DFT results

surface reaction P2_ads → 2 P_ads at the Al/Ir-terminated (110) surface of IrAl by harmonic transition-state theory on r2SCAN+rVV10//rev-vdW-DF2 (remark: the same calculation in rev-vdW-DF2 missed its lab check on barriers; an adsorbate's atoms are at most weakly bonded to each other; no saddle, and the path may rise further) -> log10(kf/s⁻¹) at 200 °C 12.3, log10(kf/s⁻¹) at 300 °C 12.4, log10(kf/s⁻¹) at 400 °C 12.4
*CHNH2 → *CNH2 + *H on RuAl(100) (Al-terminated) by harmonic transition-state theory on RPBE//rev-vdW-DF2 -> log10(kf/s⁻¹) at 200 °C 2.7, log10(kf/s⁻¹) at 300 °C 4.5, log10(kf/s⁻¹) at 400 °C 5.8, log10 of the site-normalized backward rate constant in s⁻¹ at unit coverages, 300 °C 7.6
reaction Sc(Cp)* → Sc* + (Cp)* on Al/Sc-terminated Al3Sc(111) by harmonic transition-state theory on rev-vdW-DF2 (remark: this method missed its lab check on barriers; a much lower path may exist; DFT didn't follow the whole path) -> log10(kf/s⁻¹) at 200 °C -6.9, log10(kf/s⁻¹) at 300 °C -3.5, log10(kf/s⁻¹) at 400 °C -1.1, log10 of the site-normalized backward rate constant in s⁻¹ at unit coverages, 300 °C 7.2
the reaction Ta(N(CH3)2)5* → Ta(CH3NCH2)(N(CH3)2)4* + H* on Al-terminated Al3Ta(110) by harmonic transition-state theory on optB88-vdW//rev-vdW-DF2 (remark: the same calculation in rev-vdW-DF2 missed its lab check on barriers; the barrier may be too low, as DFT didn't follow the whole path) -> log10(kf/s⁻¹) at 200 °C 2.1, log10(kf/s⁻¹) at 300 °C 4.0, log10(kf/s⁻¹) at 400 °C 5.4, log10 of the site-normalized backward rate constant in s⁻¹ at unit coverages, 300 °C 4.9, log10 of the reactive sticking coefficient at 300 °C -5.5
the reaction SiH3CH3* → CH3* + SiH3* on Ru/Si-terminated CsCl-type RuSi(110) by harmonic transition-state theory on RPBE//rev-vdW-DF2 (remark: it probably has a faster way to split) -> log10(kf/s⁻¹) at 200 °C -2.9, log10(kf/s⁻¹) at 300 °C -0.2, log10(kf/s⁻¹) at 400 °C 1.7, log10 of the site-normalized backward rate constant in s⁻¹ at unit coverages, 300 °C 6.1, log10 of the reactive sticking coefficient at 300 °C -9.1
the reaction Al(CH3)3Cl* + TiCl3* → Al(CH3)2Cl* + Ti(CH3)Cl3* on Al-terminated γ-TiAl(110) by harmonic transition-state theory on RPBE//rev-vdW-DF2 (remark: may include the slab's own magnetism; the saddle is only one stage's, and another may be higher; DFT didn't follow the whole path) -> log10(kf/s⁻¹) at 200 °C, per site at unit coverages 9.1, log10(kf/s⁻¹) at 300 °C, per site at unit coverages 9.6, log10(kf/s⁻¹) at 400 °C, per site at unit coverages 10.0
bond-breaking step that turns adsorbed HCHO into adsorbed CH2 plus oxygen adatom on Al/Rh-terminated RhAl(110) by harmonic transition-state theory on RPBE//rev-vdW-DF2 -> log10(kf/s⁻¹) at 200 °C 7.4, log10(kf/s⁻¹) at 300 °C 8.4, log10(kf/s⁻¹) at 400 °C 9.1, log10 of the site-normalized backward rate constant in s⁻¹ at unit coverages, 300 °C 4.7, log10 of the reactive sticking coefficient at 300 °C -5.5
bond-breaking step that turns adsorbed HCHO into adsorbed CH2 plus oxygen adatom on Ni/Si-terminated NiSi(111) by harmonic transition-state theory on RPBE//rev-vdW-DF2 -> log10(kf/s⁻¹) at 200 °C 4.5, log10(kf/s⁻¹) at 300 °C 6.0, log10(kf/s⁻¹) at 400 °C 7.1, log10 of the site-normalized backward rate constant in s⁻¹ at unit coverages, 300 °C -2.3, log10 of the reactive sticking coefficient at 300 °C 0.0